compound	symmetry	case	theory	remark	density of states within about 0.4 eV of the Fermi level [states/eV per atom]
orthorhombic BiLa3Sb3Y	Immm	-	r2SCAN meta-GGA	doubtful: the average over energy may be far from the value at the Fermi level itself, and can even change the other way	0.122
rhombohedral Al3Hf2W	R-3m	Si(Al) center, 1 out of 12	MS-B86bl	-	0.609
monoclinic AsGa5NSb3	Cm	-	AM05	-	0.101
cubic GaHfMgRh	F-43m	-	r2SCAN meta-GGA	-	0.420
monoclinic AlCa6Mg5	C2/m	Zn(Mg) center (site 1 of 3), 1 out of 10	r2SCAN meta-GGA	-	0.672
trigonal Ga2GeRh2	P-3m1	neutral Rh(Ge) center, 30-atom supercell	DFT (PBEsol)	-	0.554
Sc2HfIr9	P4/mmm	-	vdW-DF2	-	0.872
Zr2InN	P63/mmc	Se substituting for N, 1 in 8	MS0	-	0.411